C1 Cd1 Mn1 Sc2 (P4/mmm)
functional: LDA
remark: not the ground state; doubtful
lowest zone-center optical phonon frequency (negative if imaginary): 93.61 cm-1

Au1 Co1 Ga2 La1 (P4/nmm)
functional: MACE-MPA-0 (machine-learned potential)
remark: without LO-TO splitting
top zone-centre optical mode: 238 cm-1

NaCl-type CrC, -3% biaxial (001) strain at constant perpendicular cell length
functional: WC
near-Fermi-level density of states (DOS, window half-width ≈ 0.2 eV): 0.961 states/eV per atom
mean Fermi speed: 3.382 10⁵ m/s
maximum site-projected spin moment: 0.000 Bohr magnetons

Zr5Al2C3 (R-3m)
functional: MACE-MPA-0 (machine-learned potential)
formation energy: -0.7 eV/atom

BeAg2SnTe3S (P1)
functional: LDA
volume per atom: 26 Å^3/atom

Ba2 Nb1 O6 Sn1 (P4/mmm)
functional: PBEsol+DMFT
largest long-lived d-shell local moment in the paramagnetic state: 0.634 Bohr magnetons
largest instantaneous d-shell magnetic moment: 1.511 Bohr magnetons
mass enhancement m*/m: 1.792

Hf4 S1 Te1 (Pmma)
functional: GGA-PBEsol
calculated energy gap: 0.0 eV

Ti8MoWIr6 (I4/mmm)
functional: vdW-DF3-opt1
near-Fermi-level density of states (DOS, window half-width ≈ 0.4 eV): 0.888 states/eV per atom

Cu3VSe4 (P-43m), started as P-43m
functional: HSE12s
calculated direct gap Eg,dir: 2.011 eV

Fe1 Se3 U1 (Cmcm)
functional: LDA
net spin moment: 0.4 μB per atom

Cd1 Cu4 Hf1 (F-43m)
functional: r²SCAN
calculated energy gap: 0.0 eV

Al3 Ga3 N2 P4 (P3m1), (11-20)-plane biaxial strain: -3.6%
functional: r2SCAN+D4
calculated direct gap Eg,dir: 0.315 eV

ilmenite-type LiNbO3 (R-3)
functional: HSE06
calculated direct gap Eg,dir: 5.619 eV
experiment: LiNbO3 (R3c): smallest direct gap = 4.3 eV (single crystal, 298 K, direct transition)

Kr (Fm-3m), at 4 GPa
functional: evGW0@r2SCAN
calculated direct gap Eg,dir: 11.63 eV
experiment: Kr (solid, Fm-3m) at ambient pressure: band gap = 11.6 eV (single crystal)

Mn7Ni (Pmmm)
functional: MEAM (force field)
volume per atom: 12 Å^3/atom

cubic perovskite BaNbO3, (111)-plane biaxial strain: +1%
functional: PBEsol+DMFT
calculated energy gap: 0.0 eV